Crystal  Space group  Case  Functional  Surface energy [J/m2]
VWN2(100) surface  Imm2  8.4 Å thick  PET-OMat-S (machine-learned potential)  2.61